{"compound": "tetragonal HfRu₄Sn₃", "space_group": "I4/mmm", "method": "DFT-r2SCAN", "product of resistivity and electron mean free path along the least favourable axis [×10⁻¹⁶ Ω m²]": 52.0}
{"compound": "Gd", "space_group": "R-3m", "method": "DFT-r2SCAN", "product of resistivity and electron mean free path along the least favourable axis [×10⁻¹⁶ Ω m²]": 72.0}
{"compound": "hexagonal HfZrNi₄Ga₂", "space_group": "P6̄m2", "method": "DFT-r2SCAN", "product of resistivity and electron mean free path along the least favourable axis [×10⁻¹⁶ Ω m²]": 16.5}
{"compound": "tetragonal YCu₂AlSi", "space_group": "I4mm", "method": "DFT-r2SCAN", "product of resistivity and electron mean free path along the least favourable axis [×10⁻¹⁶ Ω m²]": 14.3}
{"compound": "Sc5Mg2Rh2In", "space_group": "P4/mbm", "method": "DFT-r2SCAN", "product of resistivity and electron mean free path along the least favourable axis [×10⁻¹⁶ Ω m²]": 23.1}
{"compound": "BaMg2Ga6", "space_group": "Immm", "method": "DFT-r2SCAN", "product of resistivity and electron mean free path along the least favourable axis [×10⁻¹⁶ Ω m²]": 27.9}
{"compound": "tetragonal FeRhPt₂", "space_group": "P4/mmm", "method": "DFT-r2SCAN", "product of resistivity and electron mean free path along the least favourable axis [×10⁻¹⁶ Ω m²]": 8.98, "spin polarization of the current [%]": 27}
{"compound": "CaGe2", "space_group": "P-3m1", "method": "DFT-r2SCAN", "product of resistivity and electron mean free path along the least favourable axis [×10⁻¹⁶ Ω m²]": 102}
{"compound": "monoclinic SrCe₂PuAs₄", "space_group": "P2/m", "method": "r2SCAN+rVV10", "product of resistivity and electron mean free path along the least favourable axis [×10⁻¹⁶ Ω m²]": 330, "spin polarization of the current [%]": 93}
{"compound": "monoclinic Nb₂WSeS₅", "space_group": "Cm", "method": "r2SCAN+rVV10", "product of resistivity and electron mean free path along the least favourable axis [×10⁻¹⁶ Ω m²]": 814}
{"compound": "orthorhombic Sr₂IrCuGa₄", "space_group": "Amm2", "method": "DFT-r2SCAN", "product of resistivity and electron mean free path along the least favourable axis [×10⁻¹⁶ Ω m²]": 23.8}
{"compound": "tetragonal Ba₃Ta₂O₇", "space_group": "I4/mmm", "method": "DFT-r2SCAN", "product of resistivity and electron mean free path along the least favourable axis [×10⁻¹⁶ Ω m²]": 145}
{"compound": "Rb2BaInAs2", "space_group": "Pmc21", "method": "r2SCAN+rVV10", "product of resistivity and electron mean free path along the least favourable axis [×10⁻¹⁶ Ω m²]": 882}
{"compound": "orthorhombic V₁₂GaSn₃", "space_group": "Pmmm", "method": "DFT-r2SCAN", "product of resistivity and electron mean free path along the least favourable axis [×10⁻¹⁶ Ω m²]": 37.0}
{"compound": "tetragonal ScHf₃Ni₁₂", "space_group": "P4/mmm", "method": "DFT-r2SCAN", "product of resistivity and electron mean free path along the least favourable axis [×10⁻¹⁶ Ω m²]": 38.3}
{"compound": "monoclinic Pt₃AuB", "space_group": "C2/m", "method": "DFT-r2SCAN", "product of resistivity and electron mean free path along the least favourable axis [×10⁻¹⁶ Ω m²]": 15.2}
{"compound": "YGa3Al2", "space_group": "C2/c", "method": "DFT-r2SCAN", "product of resistivity and electron mean free path along the least favourable axis [×10⁻¹⁶ Ω m²]": 25.6}
{"compound": "orthorhombic Ca₂Cu₂As₃", "space_group": "Cmcm", "method": "DFT-r2SCAN", "product of resistivity and electron mean free path along the least favourable axis [×10⁻¹⁶ Ω m²]": 72.2}
{"compound": "tetragonal Ba₂IrAu₃Sn₄", "space_group": "P4̄m2", "method": "DFT-r2SCAN", "product of resistivity and electron mean free path along the least favourable axis [×10⁻¹⁶ Ω m²]": 49.4}
{"compound": "orthorhombic CuMgSnS₄", "space_group": "Imma", "method": "DFT-r2SCAN", "product of resistivity and electron mean free path along the least favourable axis [×10⁻¹⁶ Ω m²]": 29.9}
{"compound": "rhombohedral CaCr₄O₈", "space_group": "R3̄m", "method": "r2SCAN+U", "product of resistivity and electron mean free path along the least favourable axis [×10⁻¹⁶ Ω m²]": 995, "spin polarization of the current [%]": 100}
{"compound": "La5Pd2Ge2", "space_group": "Cmce", "method": "DFT-r2SCAN", "product of resistivity and electron mean free path along the least favourable axis [×10⁻¹⁶ Ω m²]": 38.7}
{"compound": "orthorhombic LaMg₄Zn₂", "space_group": "Cmmm", "method": "DFT-r2SCAN", "product of resistivity and electron mean free path along the least favourable axis [×10⁻¹⁶ Ω m²]": 18.5}
{"compound": "La2MgIr3As4", "space_group": "P-4m2", "method": "DFT-r2SCAN", "product of resistivity and electron mean free path along the least favourable axis [×10⁻¹⁶ Ω m²]": 29.6}
{"compound": "monoclinic Zr₂SbSe₆", "space_group": "C2/m", "method": "r2SCAN+rVV10", "product of resistivity and electron mean free path along the least favourable axis [×10⁻¹⁶ Ω m²]": 221}
{"compound": "monoclinic Sr₅Sn₄", "space_group": "C2/m", "method": "DFT-r2SCAN", "product of resistivity and electron mean free path along the least favourable axis [×10⁻¹⁶ Ω m²]": 183}
{"compound": "Ca3AgBi3", "space_group": "C2/m", "method": "r2SCAN+rVV10", "product of resistivity and electron mean free path along the least favourable axis [×10⁻¹⁶ Ω m²]": 335}
{"compound": "rhombohedral Sc₃Ni₈Zn", "space_group": "R3m", "method": "DFT-r2SCAN", "product of resistivity and electron mean free path along the least favourable axis [×10⁻¹⁶ Ω m²]": 14.5}
{"compound": "orthorhombic BaSr₅Ag₆", "space_group": "Cmmm", "method": "DFT-r2SCAN", "product of resistivity and electron mean free path along the least favourable axis [×10⁻¹⁶ Ω m²]": 14.5}
{"compound": "orthorhombic TiAs₂", "space_group": "Pnnm", "method": "DFT-r2SCAN", "product of resistivity and electron mean free path along the least favourable axis [×10⁻¹⁶ Ω m²]": 115}
{"compound": "La5PdAg2", "space_group": "Pbam", "method": "DFT-r2SCAN", "product of resistivity and electron mean free path along the least favourable axis [×10⁻¹⁶ Ω m²]": 33.5}
{"compound": "tetragonal MgNb₂Ru₅B₂", "space_group": "P4/mbm", "method": "DFT-r2SCAN", "product of resistivity and electron mean free path along the least favourable axis [×10⁻¹⁶ Ω m²]": 24.4}